{"formula": "the reaction CH3CH2CH3* → CH3CHCH3* + H* on Si/Ti-terminated C54-TiSi2(131) (axes a < b < c)", "xc": "rev-vdW-DF2", "remark": "not checked against measurements", "ΔE_rxn (species adsorbed separately) [eV]": 0.27}
{"formula": "thermal ALD Mo on Mo(110), pulse sequence MoCl₅ → HI → H₂", "case": "doses: 10 Pa for 2 s then 100 Pa for 10 s then 100 Pa for 10 s, with 5 s purges", "xc": "a mean-field microkinetic model on rev-vdW-DF2 (worse than guessing on published processes)", "remark": "this model missed its lab check; no growth of Mo; that may be false, as this functional puts deposition too far uphill", "net areal density of Mo atoms added per cycle at 200 °C [atoms/nm²]": 0.011}
{"formula": "the gas-phase dissociation ZrClBr → ZrCl + Br", "xc": "B2GP-PLYP-D3(BJ)//ωB97X-D3(BJ)", "remark": "not checked against measurements; a ground state's spin is unsure", "BDE at 0 K [eV]": 4.83}
{"formula": "amorphous ternary oxide containing indium and gallium in a mole ratio of 1 to 5", "case": "Ga atom (with a share of the trapped electrons; neighbours O at 1.98, 2.04, 2.04 and 2.05 Å; nearest metal Ga at 2.56 Å; 1.64 Å from the defect) at an O vacancy (charge 0; the missing O was bonded to 3 Ga; nearest metals Ga at 1.5 Å, Ga at 1.6 Å, Ga at 2.3 Å, In at 3.1 Å and Ga at 3.4 Å)", "xc": "r2SCAN ΔSCF", "remark": "not checked against measurements; a learned potential made the glass", "Ga 2p core-level binding energy shift relative to the Ga average in the defect-free film [eV]": -0.04}
{"formula": "alpha-quartz silicon(IV) oxide", "case": "O-site vacancy, charge +1, spin 1/2, about C1 symmetry, nucleus: O with 2 Si at 1.61 to 1.62 Å, 1.62 Å from the atom with the most spin, the 3rd highest in isotropic coupling's size of 3 such", "xc": "HSE06", "remark": "this charge is never the stable one", "p-projected spin magnetization within the atom's PAW sphere [electrons]": 0.055}
{"formula": "gaseous Mo(PMe3)", "case": "name: (trimethylphosphine)molybdenum", "xc": "binary-encounter-Bethe (BEB) theory on Hartree-Fock orbitals with an ωB97M-V threshold", "remark": "not checked against measurements; Hartree-Fock's electronic state may differ from DFT's; a ground state's spin is unsure", "total electron impact ionisation cross-section at 8 eV [Å²]": 1.87, "total electron impact ionisation cross-section at 10 eV [Å²]": 3.18, "total electron impact ionisation cross-section at 12 eV [Å²]": 4.57, "total electron impact ionisation cross-section at 15 eV [Å²]": 6.59, "total electron impact ionisation cross-section at 20 eV [Å²]": 10.3, "total electron impact ionisation cross-section at 30 eV [Å²]": 15.2}
{"formula": "CH₃C(C)CH₂ on Ru(10-15)", "xc": "optB88-vdW//rev-vdW-DF2", "remark": "the same calculation in rev-vdW-DF2 missed its lab check", "formation energy w.r.t. CH₄(g) + H₂(g) [eV]": 2.27}
{"formula": "dissociative ionization of gas-phase WFCl by electron impact to give WF⁺ + Cl + 2e⁻", "xc": "r2SCAN-D4//ωB97X-D3(BJ)", "remark": "not checked against measurements; a ground state's spin is unsure", "thermodynamic threshold (T = 0 K) [eV]": 12.57}
{"formula": "hydroxylated m-ZrO₂(-111) with 4.5 × 10¹⁴ bridging OH/cm²", "case": "reaction C4H12NSi* + H2O → C4H13NOSi + H* at a full inhibitor layer of bis(dimethylamino)dimethylsilane (bound by SiMe2(NMe2)2 + H* → SiC4H12N* + C2H7N; 2.3 per nm²), 1.33 nm² of surface per supercell", "xc": "HSE06-D3(BJ)//r2SCAN+rVV10", "remark": "r2SCAN+rVV10 missed its lab check on layers' densities and losses", "reaction energy with the products still adsorbed, referenced to the separated reactants [eV]": -0.09, "net reaction energy with reactants and products at infinite separation [eV]": 1.37, "reaction energy from the separated reactants to the separated products, with the surface annealed [eV]": 1.21, "reaction energy for desorption of the gaseous product [eV]": 1.46}
{"formula": "wurtzite GaN with Zn on 16.7% of the cation sites and Nb on 8.33% of the cation sites", "case": "stress-free, one quasi-random Ga36Zn8Nb4N48 cell, lowest unconstrained path found for polarization reversal in 48 formula units", "xc": "r2SCAN", "remark": "not checked against measurements", "polarisation switching barrier [meV per formula unit]": 103.4}
{"formula": "reaction Rh(C2H4)2Cp(g) + SiHCl3(g) + 3/2 H2(g) → RhSi(s) + CpH(g) + 2 C2H4(g) + 3 HCl(g)", "xc": "optB88-vdW//rev-vdW-DF2", "remark": "this method missed its lab check, putting depositions too far uphill", "electronic energy change of the reaction, ΔE [eV]": 1.12, "Gibbs reaction energy at 200 °C, all gases at 1 bar each [eV]": -0.77, "Gibbs reaction energy at 300 °C, all gases at 1 bar each [eV]": -1.15, "Gibbs reaction energy at 400 °C, all gases at 1 bar each [eV]": -1.52}
{"formula": "non-crystalline In–Ga–Zn oxide with [In]:[Ga]:[Zn] = 1:3:6", "case": "Zn atom (with a share of the trapped electrons; neighbours O at 1.95, 2.02 and 2.27 Å; nearest metal In at 2.60 Å; 3.53 Å from the defect) at interstitial H (charge -1; as a hydroxyl; nearest metals Zn at 2.4 Å, Zn at 2.5 Å, Zn at 2.6 Å, Ga at 2.6 Å and Zn at 3.0 Å)", "xc": "r2SCAN ΔSCF", "remark": "not checked against measurements; a learned potential made the glass; metals trap two of the electrons, and in HSE06 such forms are almost never as stable as charge +1; includes a lasting rearrangement of the glass; without the cell's charged background, about 0.2 eV higher per unit of positive charge", "Zn 2p core-level binding energy shift relative to the Zn average in the defect-free film [eV]": -0.03}
{"formula": "AlCl2I adsorbed on Al/Co-terminated CoAl(110)", "xc": "optB88-vdW//rev-vdW-DF2", "remark": "the same calculation in rev-vdW-DF2 missed its lab check; a pose with a barely broken bond is lower; some starts fell apart, so it may be short-lived", "surface binding energy of the adsorbate, E_b (negative if bound) [eV]": -2.44, "formation energy ΔE_f with respect to solid aluminum and gaseous HCl, HI and H₂ [eV]": -5.60}
{"formula": "YAuAl", "sg": "Pnma", "case": "at the r2SCAN equilibrium geometry, lattice constants ordered b < a < c", "xc": "LAK", "(ρ₀λ)_a, constant mean free path [×10⁻¹⁶ Ω m²]": 27.3, "product of bulk resistivity and electron mean free path for current along b, with constant mean free path [×10⁻¹⁶ Ω m²]": 11.3, "resistivity–mean free path product for transport along c, constant-λ approximation [×10⁻¹⁶ Ω m²]": 25.1, "ρ·λ (constant-MFP model, with ρ taken as 3/Tr σ) [×10⁻¹⁶ Ω m²]": 18.2}
{"formula": "SiHCl₂(ads) → SiCl₂(ads) + H(ads) on the Ni(111) surface", "xc": "harmonic transition-state theory on RPBE//rev-vdW-DF2", "remark": "the saddle is mainly another motion than the bond's breaking", "log10 k_f(200 °C) in s⁻¹": 13.0, "log10 k_f(300 °C) in s⁻¹": 13.0, "log10 k_f(400 °C) in s⁻¹": 13.0, "log₁₀(k_−1/s⁻¹), reverse step, per site with θ = 1 for each reacting adsorbate, T = 300 °C": 6.5}
{"formula": "gas-phase dissociation SiH3(tBu) → SiH2(tBu) + H", "xc": "r2SCAN-D4//ωB97X-D3(BJ)", "remark": "not checked against measurements", "BDE at 0 K [eV]": 3.74}
{"formula": "the reaction ScBr* + H* → Sc* + HBr* on Al/Sc-terminated Al3Sc(111)", "xc": "r2SCAN+rVV10//rev-vdW-DF2", "remark": "this method puts whole depositions too far uphill", "ΔE_rxn (species adsorbed separately) [eV]": 3.04}
{"formula": "amorphous In-Ga-Zn oxide (In:Ga:Zn = 5:1:6)", "case": "O atom (bonded to 3 In and 1 Zn; 3.03 Å from the defect) at interstitial H (charge -1; as H on metal; nearest metals In at 1.9 Å, Zn at 1.9 Å, Zn at 3.0 Å, In at 3.1 Å and In at 3.3 Å)", "xc": "r2SCAN", "remark": "not checked against measurements; a learned potential made the glass; usually not the lowest form at this charge; without the cell's charged background, about 0.2 eV higher per unit of positive charge; with the core hole its sign may differ", "O 1s binding energy shift without final-state effects, relative to the O average in the defect-free film [eV]": -0.38, "initial-state O 1s core-level shift (CLS) from the same atom's binding energy in the pristine structure [eV]": 0.01}
{"formula": "a-InGaZnO₄ model prepared by cooling at 270 K/ps", "case": "O atom (bonded to 2 In and 1 Ga at 1.81 to 2.18 Å), undefected host, quenched structure no. 8", "xc": "r2SCAN with semicore states", "remark": "such values missed their lab check; a learned potential made the glass", "¹⁷O quadrupolar coupling constant C_Q [MHz]": 4.92}
{"formula": "β-Ga2O3", "sg": "C2/m", "case": "C on O's site next to interstitial H, charge +1, at a 3-fold site of O, C1 symmetry, local vibrational mode: the 4th highest of 4", "xc": "r2SCAN", "remark": "its lab check passed, but had no case like this; may lie within the host's longitudinal optical band", "harmonic frequency [cm-1]": 835}
{"formula": "t-HfO₂ (100) slab in vacuum (P42/nmc, 8 cation layers)", "case": "orientation given for a 3.6 × 3.6 × 5.2 Å bulk cell, each surface carrying 4 adsorbed H₂O per 37 Å²", "xc": "r2SCAN+rVV10", "remark": "not checked against measurements; it may have no barrier to the lower form; some molecules are loosely bound and turn easily; sensitive to the arrangement of H; only metastable; the k-mesh can miss a band edge", "EA (bulk band edge, higher-vacuum-level surface) [eV]": 2.18, "bulk-referenced electron affinity (lower-vacuum-level side) [eV]": 1.60}
{"formula": "gas-phase reaction GaCl2(SMe) → GaCl2 + SMe", "xc": "a collision-limit estimate on PBE0-D3(BJ)", "remark": "not checked against measurements", "log10 of the upper-bound first-order rate constant (s⁻¹) in the high-pressure limit at 200 °C": -15.7, "log10 of the upper-bound first-order rate constant (s⁻¹) in the high-pressure limit at 300 °C": -9.7, "log10 of the upper-bound first-order rate constant (s⁻¹) in the high-pressure limit at 400 °C": -5.5}
{"formula": "tetragonal (P42/nmc) ZrO2 with Be on 3.12% of the cation sites and compensating vacancies on 1.56% of the O sites", "case": "stress-free, one quasi-random Zr31BeO63 cell", "xc": "PBEsol", "remark": "not checked against measurements", "smallest of the three pseudocubic lattice parameters [Å]": 5.066, "b_pc (a_pc ≤ b_pc ≤ c_pc) [Å]": 5.068, "longest edge of the pseudocubic cell [Å]": 5.170}
{"formula": "the gas-phase dissociation SbCl2(OEt)⁺ → SbCl(OEt) + Cl⁺", "xc": "ωB97M-V//ωB97X-D3(BJ)", "remark": "not checked against measurements; the ion is at best metastable", "D(0 K) [eV]": 6.88}